Simulation summary

crystal  symmetry  system  method  remark  result
W7Mo  Im-3m  dilute Al solute  r2SCAN meta-GGA  it replaces W  solution energy referenced to the solute chemical potential at saturation 0.81 eV; relaxation volume ΔV_rel -1.5 Å³ per solute atom; maximum binding energy between the solute and a neighbouring vacancy 0.10 eV
V₂AlC MAX phase  P6₃/mmc, No. 194  isolated Cu impurity  r2SCAN meta-GGA  it replaces Al  solution energy referenced to the solute chemical potential at saturation 0.37 eV; relaxation volume ΔV_rel -1.7 Å³ per solute atom
Zr-Co-Ga compound ZrCoGa  P6̄2m, No. 189  isolated Mn impurity  r2SCAN meta-GGA  it replaces Ga  solution energy referenced to the solute chemical potential at saturation 0.66 eV; relaxation volume ΔV_rel 1.5 Å³ per solute atom; impurity magnetic moment 3.6 μ_B
L12 Ni3Pt  Pm-3m  dilute Fe solute  r2SCAN meta-GGA  it replaces Ni  solution energy referenced to the solute chemical potential at saturation 0.01 eV; relaxation volume ΔV_rel 1.6 Å³ per solute atom; impurity magnetic moment 3.3 μ_B
nickel germanide (NiGe₂)  Cmce, No. 64  isolated Ca impurity  r2SCAN meta-GGA  it replaces Ge  solution energy referenced to the solute chemical potential at saturation 1.11 eV; relaxation volume ΔV_rel 9.4 Å³ per solute atom
C49 HfSi₂  Cmcm, No. 63  isolated Se impurity  r2SCAN meta-GGA  it replaces Si  solution energy referenced to the solute chemical potential at saturation 2.35 eV; relaxation volume ΔV_rel 6.8 Å³ per solute atom
Fe-Ir compound FeIr₃  Pm3̄m, No. 221  isolated Si impurity  r2SCAN meta-GGA  it replaces Ir  solution energy referenced to the solute chemical potential at saturation 1.00 eV; relaxation volume ΔV_rel -1.5 Å³ per solute atom
hafnium telluride (HfTe₃)  P2₁/m, No. 11  isolated Ta impurity  r2SCAN+rVV10  it replaces Hf  solution energy referenced to the solute chemical potential at saturation 0.07 eV; relaxation volume ΔV_rel -5.1 Å³ per solute atom
manganese cobalt phosphide (MnCoP)  Pnma, No. 62  isolated Cu impurity  r2SCAN meta-GGA  it replaces Co  solution energy referenced to the solute chemical potential at saturation 0.45 eV; relaxation volume ΔV_rel 3.7 Å³ per solute atom
titanium iron germanide (TiFe₆Ge₆)  P6/mmm, No. 191  dilute B dopant on a Ge site  r2SCAN meta-GGA  -  solution energy referenced to the solute chemical potential at saturation 2.04 eV; relaxation volume ΔV_rel -9.6 Å³ per solute atom
eta-Ta₂N₃  -  isolated In impurity  r2SCAN meta-GGA  it replaces Ta; Another defect let the crystal relax to a form that is 3 meV per atom lower, so the crystal may be unstable, though in a metal so small a gain may come from the sampling of k-points  solution energy referenced to the solute chemical potential at saturation 3.15 eV; relaxation volume ΔV_rel 4.5 Å³ per solute atom
cobalt aluminum silicide (Co₂AlSi₂)  P3̄m1, No. 164  isolated P impurity  r2SCAN meta-GGA  it replaces Al  solution energy referenced to the solute chemical potential at saturation 1.22 eV; relaxation volume ΔV_rel -2.5 Å³ per solute atom
zirconium aluminum nitride (Zr₃AlN)  Cmcm, No. 63  isolated Fe impurity  r2SCAN meta-GGA  it replaces Al  solution energy referenced to the solute chemical potential at saturation 0.54 eV; relaxation volume ΔV_rel -3.2 Å³ per solute atom; impurity magnetic moment 2.8 μ_B
ε-HfH₂  -  isolated Cu impurity  r2SCAN meta-GGA  it replaces Hf  solution energy referenced to the solute chemical potential at saturation 2.27 eV; relaxation volume ΔV_rel -3.5 Å³ per solute atom
Zr3Ge  P42/n  dilute B solute on Ge's site  r2SCAN meta-GGA  -  solution energy referenced to the solute chemical potential at saturation 0.82 eV; relaxation volume ΔV_rel -11.4 Å³ per solute atom
Co3NiSi8  Pm-3m  dilute B solute on Si's site  r2SCAN meta-GGA  -  solution energy referenced to the solute chemical potential at saturation 1.71 eV; relaxation volume ΔV_rel -4.7 Å³ per solute atom; maximum binding energy between the solute and a neighbouring vacancy 0.39 eV